Co3 N4 (space group No. 227) by LDA (remark: without LO-TO splitting) => top optical phonon 800 cm⁻¹